ordinary-density a-SiO2 constructed with a bond-switching algorithm, reaction Si-O + HCl → Si-Cl + H-O of one molecule with one Si-O bond, activated complex for one scissile bond (1.64 Å, chosen for a low TS), attacked Si center bound to 4 O, leaving-group O to 2 Si at 113° to the scissile bond by r2SCAN+rVV10 (remark: the glass is a bond-switching model) -> Bader effective charge of the Si being attacked 3.22 e, QTAIM charge of the leaving O atom -1.56 e, net atomic charge of the molecule's Cl from Bader analysis -0.69 e, Bader charge of the transferred hydrogen 0.63 e
ordered Hf0.5Zr0.5O2 (space group Pc), S at the O position, polar orthorhombic, layer-by-layer Hf/Zr ordering on (001), defect charge -1, total spin 1/2, O site (nearest neighbors: 1 Hf + 2 Zr, avg. 2.11 Å), defect point group ≈ C1 by HSE06 -> N↑ − N↓ summed over all Hf atoms 0.09 electrons, N↑ − N↓ summed over all O atoms 0.28 electrons, N↑ − N↓ summed over all S atoms 0.01 electrons, N↑ − N↓ summed over all Zr atoms 0.61 electrons
the reaction SiH2I2* → SiH2I* + I* on Co/Si-terminated CoSi(100) precovered with 13.7 Si per nm², 1.17 nm² cell by r2SCAN+rVV10//rev-vdW-DF2 (remark: the same calculation in rev-vdW-DF2 missed its lab check on clean surfaces' barriers; the slab's lower magnetic state isn't used; it binds differently on the clean surface) -> transition-state energy relative to that on the clean surface, both referenced to the gas phase 2.34 eV
a 4-atom Ru cluster on Si(111), with one CH3 on each top Si atom, unreacted with the surface by r2SCAN+rVV10 (remark: this method missed its lab check; may include a change of the surface itself; an atom lies within the surface; the lowest form lies wholly beneath the top layer; the two forms lie at unlike depths, so it's no preference of shape; the flat form isn't level) -> relative energy of the upright or heaped isomer with respect to the flat-lying isomer 11.90 eV
W (space group Im-3m), periodically ordered alloy containing 1 Si_W per 16 W lattice sites, neutral W15Si supercell, space group Pm-3m, uniaxial tension along [100], transverse stresses relaxed by r2SCAN -> [010] lateral strain at a longitudinal tensile strain of 14% -4.4 %, [010] lateral strain at a longitudinal tensile strain of 15% -4.8 %, [010] lateral strain at a longitudinal tensile strain of 16.2% -5.3 %, [010] lateral strain at a longitudinal tensile strain of 17.5% -5.8 %
ordinary Si-Si bond with 2 additional hydrogen atoms close to the interface between SiO2 and Si0.5Ge0.5(001) coherently strained to Si, 1.6 angstroms inside the Si0.5Ge0.5 from interface 1 by HSE06 (remark: one site in one model; one charge is only metastable; the passivant doesn't stay bonded at the defect; the defect moves or rebonds away from this site; includes a wider rearrangement of the stack; its rebonding leaves an atom further out short of a bond; its depth differs with its charge; this method missed its lab check) -> (+1/0) charge transition level above the VBM of Si0.5Ge0.5 -1.79 eV
C (space group Fd-3m), Li on C's site, net spin 1 μB at charge -2 and 0 μB at charge -3 by HISS (remark: an unsure charge correction; such values missed their lab check) -> 0 K emission peak width (FWHM) for capture of a CBM electron by the -2 charge state 0.33 eV, spectral width of the emission at T = 0 K (h⁺ capture, initial q = -3) 0.30 eV
intermediate of the gas-phase ligand exchange Ni(CH2CHCH2)Cp + Al(C2H5)3 → Ni(C2H5)Cp + Al(CH2CHCH2)(C2H5)2, singlet, with both the reactant and the product bonds by PBE0-D3(BJ)//ωB97X-D3(BJ) (remark: not checked against measurements) -> enthalpy minus the summed enthalpies of the isolated reactants, all at 298 K -15.3 kJ/mol
amorphous multicomponent oxide with In, Ga and Zn cations in a mole ratio of 1:3:6, Ga atom (with a share of the trapped electrons; neighbours O at 1.87, 1.99, 2.00 and 2.07 Å; nearest metal Ga at 2.47 Å; 2.6 Å from the defect) at interstitial H (charge -1; as a hydroxyl; nearest metals Zn at 2.4 Å, In at 2.6 Å, Ga at 2.6 Å, Ga at 2.6 Å and Zn at 2.7 Å) by LAK ΔSCF on r2SCAN geometries (remark: not checked against measurements; a learned potential made the glass; metals trap two of the electrons, and in HSE06 such forms are almost never as stable as charge +1; without the cell's charged background, about 0.2 eV higher per unit of positive charge) -> Ga 2p chemical shift in binding energy, referenced to the average of all Ga sites in the defect-free film -0.37 eV
the gas-phase ion-pair formation e⁻ + Co(NH2)(chd) → Co(chd)⁺ + NH2⁻ + e⁻, chd: 1,3-cyclohexadiene by CCSD(T)//ωB97X-D3(BJ) (remark: not checked against measurements; a ground state's spin is unsure; spin-contaminated) -> reaction threshold energy from thermochemistry at 0 K 8.67 eV
third transition state for hydrolysis of the Si-Ge bond of Si(OH)3-GeH3, a cluster model of SiGe, by water assisted by H3PO4 in aqueous solution, 3 further explicit waters, etchant at 1 mol/L, associative path; at this point: 2 H transfers by B3LYP-D4/C-PCM -> length of the Si–Ge bond to the leaving group 4.035 Å, magnitude of the imaginary wavenumber 1121 cm-1
A-type La2O3, N at the O position complexed with Hf at the La position, charge 0, at a 4-fold site of O, C3v symmetry, local vibrational mode: the 2nd highest of 3, mainly a stretch of Hf-N by RPBE at r2SCAN's lattice (remark: its lab check passed, but had no case like this) -> ω_harm 572 cm-1
bare InP(110), band of the symmetric C-H stretch of CH3 bonded to Si (3 modes per cell) at the reacting site after the step SiMe3(NMe2) → SiMe3* + NMe2*, 1.5 nm² cell by r2SCAN+rVV10 (remark: the product may have lower forms) -> intensity-weighted band center in the harmonic approximation 2984 cm-1, Morse-estimated fundamental ν01 2854 cm-1, harmonic frequency with H replaced by D 2142 cm-1
the reaction Ir(chd)* → Ir* + chd* on Ir(211), chd: 1,3-cyclohexadiene by harmonic transition-state theory on r2SCAN+rVV10//rev-vdW-DF2 (remark: the same calculation in rev-vdW-DF2 missed its lab check on barriers; the barrier may be too low, as DFT didn't follow the whole path; the barrier may be far too high, as the path may not begin at the reactant's lowest pose; the saddle is mainly another motion than the bond's breaking) -> log10(k1/s⁻¹), forward step, T = 200 °C 1.7, log10(k1/s⁻¹), forward step, T = 300 °C 3.6, log10(k1/s⁻¹), forward step, T = 400 °C 5.0, log10 of the reverse rate constant in s⁻¹ at 300 °C, per site at unit coverages 2.6
SiH2I2/GaN(10-10), clean surface, coverage 1.01 per nm², reacted: split into SiH2I (on Ga and N) and I (on Ga), 1 I-Si bond opened by ωB97M-V//r2SCAN+rVV10 (remark: not checked against measurements; other products may be lower) -> ΔE_ads, reactive, from the gas phase (exothermic < 0) -3.75 eV
β-Si3N4 (0001) with surface densities of 6.0 nm⁻² for NH2 and 6.0 nm⁻² for NH, C atom (in C4H13N2Si; bonded to N and 3 C) of the adsorbed product of the step N-SiH2(NHtBu)* + NH2 → N-SiH(NH2)(NHtBu)* + H (earlier: SiH2(NHtBu)2 binds at N-H and loses NHtBu as tBuNH2), 0.67 nm⁻² coverage by HSE06 ΔSCF on r2SCAN+rVV10 geometries (remark: its lab check passed, but had no case like this; the product may have lower forms) -> C 1s binding energy (referenced to the vacuum level of the adsorbate-free surface, calibrated to one measured line) 290.36 eV